Sc6GeAs2Se3 in C2/m, No. 12 by r2SCAN → resistivity times mean free path along worst axis 21.9 ×10⁻¹⁶ Ω m²
MgZr6Zn23 in Fm-3m, No. 225 by r2SCAN → interband ε2 (0.5 eV) 87, interband ε2 (0.75 eV) 45, interband ε2 (1 eV) 36, interband ε2 (1.25 eV) 30, interband ε2 (1.5 eV) 23, interband ε2 (2 eV) 21
Ce5ThN6 in C2/m, No. 12 by r2SCAN → magnetic moment 0.32 μB per atom
Ni6Zn5Ge in Cmmm by r2SCAN → width of hyperbolic range 0.00 eV, mean interband ε2 from 800 to 2500 nm 18
Rb4LiPu3O12 in Fmm2 by r²SCAN shifted to the HSE06 gap → refractive index at 589 nm (along a) 2.36, refractive index at 589 nm (along b) 2.25, refractive index at 589 nm (along c) 2.21
La3AgGeSe7 in P63 by r²SCAN+rVV10 → mean Bader basin volume (Ag) 19.5 Å³, mean Bader basin volume (La) 21.7 Å³, mean Bader basin volume (Ge) 14.5 Å³, mean Bader basin volume (Se) 30.3 Å³
Sr2Pd3AuAl4 in P-4m2, No. 115 by r2SCAN → electrons per atom (filled shells, Pd 4d) 9.4, band centre from the Fermi level (filled shells, Pd 4d) -3.54 eV, electrons per atom (filled shells, Au 5d) 9.6, band centre from the Fermi level (filled shells, Au 5d) -5.50 eV, electrons per atom (filled shells, Al 3p) 2.3, band centre from the Fermi level (filled shells, Al 3p) -2.75 eV
MoNi4Pt3 in I4/mmm, No. 139 by r2SCAN → states at Fermi level with spin-orbit coupling 0.97 per eV per atom
AsTeS3 in P21/c by r²SCAN+rVV10 → nearest neighbours (As–S) 2.28 Å, nearest neighbours (Te–S) 2.39 Å
MgHfPdCu in F-43m, No. 216 by r2SCAN → states at Fermi level with spin-orbit coupling 0.57 per eV per atom
TaWIr6 in P4/mmm by r2SCAN → permittivity at 633 nm (ε1) 20, permittivity at 633 nm (ε2) 38
Mg8CuZn2 in C2/m, No. 12 by r2SCAN → resistivity times mean free path along worst axis 13.4 ×10⁻¹⁶ Ω m²
C9H5N3S in P-1, No. 2 by r²SCAN+rVV10 → electron density of states mass 5.1 m_e, effective density of conduction states at 300 K 2.9e+20 per cm³, distance to the next conduction band 0.16 eV, hole mass 5.7 m_e, hole density of states mass 9.6 m_e, effective density of valence states at 300 K 7.5e+20 per cm³
Pd7P3 in R-3, No. 148 by r2SCAN → field gradient Vzz (P) 2.02 ×10²¹ V/m², field gradient's asymmetry (P) 0.70
ScPdAuGa in F-43m, No. 216 by r2SCAN → calculated band gap 0.00 eV
Ca3TcO6 in R-3 by r2SCAN → field gradient Vzz (Ca) -2.45 ×10²¹ V/m², field gradient's asymmetry (Ca) 0.33, quadrupole coupling size (Ca) 2.41 MHz, highest NQR line (Ca) 0.512 MHz